DFT results

Within DFT-PBEsol, a stepped Ir(100) surface with a single Pt adatom at a close-packed step (remark: the same calculation in r2SCAN+rVV10 missed its lab check on metal adatoms) is found to have an adsorption energy at the step's foot, from the free atom (negative if bound) of -6.739 eV. The band of the Hf-O stretch of OH bonded to Hf (the 3rd highest in wavenumber of 3 such; 2 modes per cell) at the reacting site after the step O-HfCl(OH)2* + H2O → O-Hf(OH)3* + HCl (earlier: HfCl4 binds at O-H and loses Cl as HCl, then H2O replaces the grafted group's Cl with OH, releasing HCl (twice)) on (101) surface of α-cristobalite SiO₂ with 4.9 Q³ silanols/nm² (in-plane cell area of 1.6 nm²) was studied in rev-vdW-DF2 (remark: the product may have lower forms), where its mean length of the stretching bonds equals 2.029 Å. Within optB88-vdW//rev-vdW-DF2, the surface reaction SiH(CH₃)₃_ads → SiH(CH₃)₂_ads + CH₃_ads on Ru(0001) with a Cl precoverage of 5.9 × 10¹⁴ atoms/cm² (in-plane cell area 1.02 nm²) (remark: the same calculation in rev-vdW-DF2 missed its lab check on clean surfaces' barriers; the barrier may be too high, as the path starts above the reactants' lowest state; only an estimate, as no saddle converged; the clean surface's value is doubtful) is found to have an energy of the transition state less that on the clean surface, both relative to the gas of -0.53 eV. An O atom (bonded to 2 Ga and 1 Zn; to 2 Ga and 2 Zn without the defect; 2.55 Å from the defect) at interstitial H (charge +1; as a hydroxyl; nearest metals Ga at 2.5 Å, Zn at 2.6 Å, Zn at 2.7 Å, Ga at 2.8 Å and Zn at 3.0 Å) in amorphous GaZnO_x (Ga/Zn = 1/2) was studied in LAK on r2SCAN geometries (remark: such values missed their lab check; a learned potential made the glass; includes a lasting rearrangement of the glass), where its quadrupole coupling C_Q of ¹⁷O equals 3.36 MHz. the aqueous cleavage of the Ge-Si bond of GeH(SiH3)(OH)-SiH3 (a cluster model of SiGe) by HF2⁻ with NH4⁺ (3 further explicit waters, etchant at 1 mol/L, its parts already together, direct path with no adduct) was studied in B3LYP-D4/C-PCM (remark: this method missed its lab check; ωB97M-V's barriers for Ge and SiGe are far above those from measured etch rates), where its Gibbs energy rise at 25 °C (between the two points that set ωB97M-V's barrier) equals 152.3 kJ/mol. Within RPBE//rev-vdW-DF2, the loss of one H atom from adsorbed CH₃CH to the Rh(100) surface, leaving CH₂CH* and H* (remark: not checked against measurements) is found to have a reaction energy (each species adsorbed separately) of -0.08 eV. Si on Hf's site next to interstitial Li in monoclinic HfO2 [P21/c] (charge 0, spin 1/2, about C1 symmetry, nucleus: O with 1 Si at 1.64 Å and 2 Hf at 2.10 to 2.19 Å, 1.64 Å from the atom with the most spin) was studied in r2SCAN on HSE06 geometries (remark: this charge is never the stable one; in a test radical the isotropic part was over 25% off the all-electron value), where its isotropic ¹⁷O hyperfine coupling a equals -57.4 MHz and its axial ¹⁷O hyperfine coupling b (A∥ = a + 2b) equals -9.10 MHz. Within ωB97M-V/SMD//B3LYP-D4, transition state 2 for aqueous-phase rupture of the Si–O bond by F⁻ in a Si(OH)₃-OSi(OH)₂F cluster representing SiO₂ (3 further explicit waters, etchant at 1 mol/L, associative path; at this point: Si-O breaks) is found to have a Si-O Wiberg bond order (bond to the leaving group) of 0.19, an intrinsic atomic orbital charge on the central Si of 1.95 e and an intrinsic atomic orbital charge on the leaving O of -1.07 e.